When O added to a regular As-As bond near the interface of Al2O3 on the As-terminated (001) face of In0.5Ga0.5As (top interface Al2O3/In0.5Ga0.5As(001) with As termination, no. 1, 1.2 Å on the In0.5Ga0.5As side) is calculated with r2SCAN (remark: one site in one model; one charge is only metastable; the passivant doesn't stay bonded at the defect; a nearby site is lower; a lower state of another sort isn't counted; includes a wider rearrangement of the stack; the same calculation in HSE06 missed its lab check), the transition level above valence band of In0.5Ga0.5As (0/-1) is 0.93 eV.